| compound | space group | case | theory | remark | volume [Å³ per atom] |
|---|---|---|---|---|---|
| FeY$_{2}$C | #71 | spins ferromagnetic | r²SCAN | doubtful | 21 |
| VMg$_{2}$O$_{3}$ | #12 | - | GGA-PBEsol | - | 9 |
| ordered Mg$_{0.75}$Cd$_{0.25}$F$_{2}$ | #65 | +1.5% biaxial strain in the (100) plane | GGA-PBEsol | - | 12 |
| CdNaI$_{3}$ | #148 | - | HSE | - | 37 |
| TiZrSnBaO$_{6}$ | #99 | -1.5% biaxial strain in the (001) plane | r²SCAN | - | 14 |
| CuAg$_{2}$FeO$_{4}$ | #10 | - | GGA-PBEsol | - | 11 |
| O (oxygen) | #136 | at 4.5 GPa | PBEsol+D3 | - | 13 |
| PICl$_{6}$ | #113 | - | r2SCAN+D4 | - | 31 |
| GaNiPd$_{2}$ | #123 | - | LDA | - | 13 |
| SnSc$_{3}$ | #221 | - | rSCAN | - | 23 |
| AuCuBa$_{4}$As$_{2}$ | #123 | - | r²SCAN | - | 31 |
| Ga$_{2}$Y$_{2}$Sc$_{3}$N$_{7}$ | #160 | -1.2% biaxial strain in the (0001) plane | GGA-PBEsol | - | 11 |
| delafossite CuYO$_{2}$ | #166 | +2% biaxial strain in the (0001) plane | GGA-PBEsol | - | 15 |
| Hf$_{4}$WC$_{5}$ | #160 | - | r²SCAN | - | 15 |
| InAuSn | I4/mmm | - | MACE-MPA-0 (machine-learned potential) | - | 24 |
| VCo | #221 | - | PET-OMat-S (machine-learned potential) | - | 12 |
| Ga$_{5}$InP$_{2}$Sb$_{4}$ | #156 | at 3 GPa | SG4 | - | 25 |
| Pt3NiS8 | R-3m | +0.8% biaxial strain in the (10-10) plane | rev-vdW-DF2 | - | 19 |
| In$_{7}$P$_{5}$As$_{2}$ | #119 | +1.5% biaxial strain in the (100) plane | PET-OMAD-S (machine-learned potential) | - | 27 |
| ordered CGe$_{0.5}$Si$_{0.5}$ | #160 | - | r²SCAN | - | 12 |
| V2FeCu5 | P-4m2 | - | GGA-PBEsol | - | 12 |
| Pb5GeO8 | P-1 | +1% biaxial strain in the (001) plane | rev-vdW-DF2 | - | 16 |
| Ca$_{2}$KCsSb$_{2}$ | #99 | - | r²SCAN | - | 42 |
| HfZr$_{3}$Se$_{2}$Te$_{6}$ | #10 | +2.4% biaxial strain in the (010) plane | rev-vdW-DF2 | - | 30 |